First-principles data

According to DFT-r2SCAN, MgRhZr2 (space group #99) (at 4.5 GPa) has a dilatation ΔV/V of -4.223 %.
At the r2SCAN+D3(BJ) level, CuAlTe2 (space group Pm) (at 1.5 GPa) shows a dilatation ΔV/V of -5.460 %.